Simulation summary

Calculations on InY2Pd3 (space group P4/mmm) with PET-OMat-S (machine-learned potential) yield a lowest Γ-point phonon frequency excluding acoustic modes (imaginary reported as negative) of 61.00 cm-1.

With r²SCAN, we obtain for InAl2NAsP (space group Pm) a lattice parameter a of 6.597 Å, a lattice constant b of 3.805 Å, a length of lattice vector c of 9.255 Å, a theoretical density of 4.127 g/cm3, an avg. NN distance r_NN of 2.182 Å and a β angle of the conventional unit cell of 90.02 deg.

With AM05, we obtain for Mg3ZnIn2P2N8 (space group P1) a CBM effective mass of 0.29 m₀.

With PBEsol+DMFT, we obtain for Ti2TaMoCo12 (space group Fmm2) a largest long-lived d-shell local moment in the paramagnetic state of 0.332 μB, a largest instantaneous d-shell moment m_inst of 1.766 μB and a mass enhancement factor of 1.552.

Calculations on Sc2Pd2Pb (space group P4/mbm) (-3% biaxial strain in the (110) plane) with r²SCAN yield a mean atomic volume of 18.9 Å^3/atom.

Calculations on Pd7In (space group I4/mmm) (at p = 7.5 GPa) with vdW-DF-C09 yield a calculated bandgap energy of 0.00 eV.

Calculations on Te2AsPCl2 (space group Cm) with rVV10 yield a lowest Γ-point phonon frequency excluding acoustic modes (imaginary reported as negative) of 28.38 cm-1.

Calculations on Nb2CrMn3Co6 (space group C2/m) with LDA yield a mean density of states in a window of roughly ±0.4 eV centred on E_F of 0.997 states/eV per atom, an electron spin polarization in an energy window around E_F of 1.95 % and a maximum site-projected spin moment of 3.043 μB.

Calculations on Ti6C2O (space group P4_2/mnm) with r²SCAN+rVV10 yield a mean atomic volume of 12.7 Å^3/atom.

With r²SCAN, we obtain for ordered Ti0.5Zr0.5N (space group C2/m) (with the lattice vectors of HfZrN2) a calculated bandgap energy of 0.00 eV.

Calculations on MoTi3S6Se2 (space group C2/m) with PET-MAD-S 1.6 (machine-learned potential) yield a G_H of 33.24 GPa, a VRH-averaged elastic modulus E of 81.65 GPa, an isotropic Poisson ratio (VRH) of 0.228, a polycrystalline longitudinal elastic wave velocity v_l of 4.776 km s⁻¹, a polycrystalline transverse sound velocity of 2.834 km s⁻¹ and an elastic Debye temperature θ_D of 345.8 K.

Calculations on FeMn2Si2 (space group Immm) with TM yield a mean density of states in a window of roughly ±0.2 eV centred on E_F of 0.524 states/eV per atom, an electron spin polarization in an energy window around E_F of -24.11 % and a maximum site-projected spin moment of 2.742 μB.

With PBEsol, we obtain for TiRhCoCd (space group F-43m) a ΔE_f of -0.30 eV atom⁻¹.

Calculations on Pt9LiAg2 (space group P-3m1) (-0.8% equibiaxial strain in (0001)) with r²SCAN yield a lattice parameter a of 5.517 Å, a length of lattice vector c of 6.882 Å, a theoretical density of 18.11 g/cm3, an avg. NN distance r_NN of 2.741 Å, a smallest first-neighbour distance of platinum of 2.726 Å and a longest Pt–X distance (X = first-shell neighbor) of 2.857 Å.

With evGW0@r²SCAN, we obtain for YInPb2O7 (space group Imma) a calculated bandgap energy of 1.18 eV.

With rVV10, we obtain for Bi2Al2Te3S3 (space group Pm) a ΔE_f of -0.45 eV atom⁻¹.

Calculations on CeAuOS (space group Cmme) with mBEEF yield a mean density of states in a window of roughly ±0.2 eV centred on E_F of 0.412 states/eV per atom, an electron spin polarization in an energy window around E_F of 95.76 % and a maximum site-projected spin moment of 0.831 μB.

With HSE06, we obtain for C14H12CoN2O10 (space group P-1) a maximum site-projected spin moment of 2.705 μB.

Calculations on GeSc2S2Te2 (space group Pmm2) (at 0.5 GPa) with rev-vdW-DF2 yield a calculated bandgap energy of 0.00 eV.

With PBEsol, we obtain for CdZn3O4 (space group R-3m) an elastic constant C33 of 278.3 GPa, an elastic constant C44 of 58.06 GPa, a median optical transition energy of 6.385 eV, an isotropic Poisson ratio (VRH) of 0.345, a polycrystalline longitudinal elastic wave velocity v_l of 5.893 km s⁻¹ and a polycrystalline transverse sound velocity of 2.864 km s⁻¹.

Calculations on NaCdInCl6 (space group P312) with PET-MAD-S 1.6+D3(BJ) (machine-learned potential) yield an elastic constant C44 of 10.66 GPa, an isotropic Poisson ratio (VRH) of 0.318, a polycrystalline longitudinal elastic wave velocity v_l of 3.496 km s⁻¹, a polycrystalline transverse sound velocity of 1.804 km s⁻¹ and an elastic Debye temperature θ_D of 205.6 K.

Calculations on Y3O2 (space group R-3m) with r²SCAN (remark: doubtful: the average over energy may be far from the value at the Fermi level itself, and can even change the other way) yield a mean density of states in a window of roughly ±0.2 eV centred on E_F of 0.717 states/eV per atom.

With r²SCAN, we obtain for Na2Ga2GeSn (space group P-6m2) a theoretical density of 4.970 g/cm3, an avg. NN distance r_NN of 2.856 Å, a lattice parameter a of 4.833 Å, a length of lattice vector c of 6.222 Å and a mean distance between the gallium site and the 3 closest atoms of 2.790 Å.

Calculations on Y2Ir6B (space group Fm-3m) with HSE06 yield a calculated bandgap energy of 0.00 eV.

Calculations on Pb6SnO8 (space group Fm-3m) with r²SCAN yield a K_0 of 96 GPa.

Calculations on CSe2 (space group P4_2/mnm) (at p = 1 GPa) with PET-OMat-S+D3(BJ) (machine-learned potential) yield a mean atomic volume of 27.1 Å^3/atom.

Calculations on W3Cr3C2N4 (space group P3m1) (with the lattice vectors of Nb3Cr3C2N4) with r²SCAN yield an avg. NN distance r_NN of 2.099 Å and a mean distance between the tungsten site and the 6 closest atoms of 2.180 Å.

With r²SCAN, we obtain for CuAgSb2S4 (space group Pmn2_1) a ΔE_f of -0.28 eV atom⁻¹.

Calculations on monoclinic benzene (C6H6) with optB88-vdW yield a CBM effective mass of 1.56 m₀.

With r²SCAN, we obtain for Ca2Sb2O7 (space group P2_1) a ΔE_f of -2.25 eV atom⁻¹.

With HISS, we obtain for BaSrHf2O6 (space group R3m) (with the lattice vectors of BaSrTi2O6) a calculated smallest direct gap of 6.336 eV.

Calculations on Cd2Hg2STe3 (space group P3m1) with HSE06 yield a calculated bandgap energy of 0.24 eV.